Calculations on cubic IrMn7 (Fm-3m, #225) (uniaxial [001] strain of -0.5%) with MACE-MPA-0 (machine-learned potential) yield a V/N of 11.8 Å³/atom.

Calculations on monoclinic BaSiSb2O8 (C2/m, #12) (at the lattice parameters of BaSiP2O8) with hybrid DFT (HSE06) yield a computed direct band gap of 3.230 eV.

Calculations on monoclinic BaAu2Al2 (C2/m, #12) (at 0.5 gigapascals) with DFT (r2SCAN) yield a density of states within about 0.2 eV of the Fermi energy of 0.579 states/eV per atom and an enthalpy relative to the P4/nmm phase of 64.48 meV atom⁻¹.

With v2-sregTM, we obtain for tetragonal FePt3Ni12 (P4/mmm, #123) a density of states within about 0.4 eV of the Fermi energy of 1.120 states/eV per atom, a spin polarization around the Fermi energy of -59.21 % and a largest on-site spin moment of 2.920 μ_B.

Calculations on tetragonal BaRhIrSn2 (I-4m2, #119) (-1.2% biaxial strain parallel to (100)) with mBEEF yield a density of states within about 0.2 eV of the Fermi energy of 0.365 states/eV per atom.

Calculations on RbZn2Br5 (C2) with DFT (PBEsol) (remark: without LO-TO splitting) yield a highest Γ-point phonon frequency of 253 cm⁻¹.

With DFT (PBEsol), we obtain for tetragonal BaBiSe2F (P4/nmm, #129) (uniaxial [110] strain of +1.5%) an effective mass of electrons of 0.14 mₑ.

Calculations on tetragonal ZrIr2SiGe (I4mm, #107) (-4.5% uniaxial deformation along [001], cell otherwise fixed) with DFT (PBEsol) yield a density of states within about 0.4 eV of the Fermi energy of 0.348 states/eV per atom, an energy relative to the unstrained structure of 41.24 meV atom⁻¹ and an applied uniaxial stress (σ > 0 for tension) of -19.27 GPa.

Calculations on trigonal Ca3Mn2FeO9 (P3m1, #156) with PBEsol+DMFT yield a computed bandgap energy of 0.00 eV.

Experiment gives unstrained BaTiO3 (perovskite, P4mm) a band gap of 3.3 eV (approximate). With revTPSS, we obtain for orthorhombic perovskite barium titanate (shear strain of +3% between the [010] and [100] directions) (remark: doubtful) a computed bandgap energy of 1.77 eV.

Calculations on monoclinic HfNi3Si4 (Pm, #6) (-4.5% biaxial strain parallel to (010)) with DFT (r2SCAN) yield a density of states within about 0.2 eV of the Fermi energy of 0.443 states/eV per atom, an energy relative to the unstrained structure of 48.54 meV atom⁻¹ and a mean biaxial stress (tension positive) of -12.48 GPa.

With BEEF-vdW, we obtain for orthorhombic Pt3Co2 (Cmmm, #65) a density of states within about 0.2 eV of the Fermi energy of 0.919 states/eV per atom, a spin polarization around the Fermi energy of -66.10 % and a largest on-site spin moment of 1.991 μ_B.

Calculations on FeCoNi6 (P4/mmm) with DFT (PBEsol) yield an isotropic shear modulus μ (Hill approximation) of 107.7 GPa, an isotropic Young's modulus in the Voigt–Reuss–Hill (VRH) scheme of 279.0 GPa, a stiffness matrix element C11 of 393.3 GPa, a stiffness matrix element C12 of 103.2 GPa, a stiffness matrix element C13 of 183.7 GPa and a stiffness matrix element C33 of 314.4 GPa.

Calculations on orthorhombic Nb4Ir3Rh (Pmmm, #47) with DFT (r2SCAN) yield a ΔEf of -0.56 eV atom⁻¹.

Calculations on C2N2S2 (P212121) (on the lattice of C2N2Se2) with HSE06+D3(BJ) yield a computed direct band gap of 4.084 eV.

Calculations on triclinic H3Se2 (P1, #1) with HSE06+D3(BJ) (remark: doubtful) yield a direction-averaged hole mass mh (harmonic mean) of 1.998 mₑ.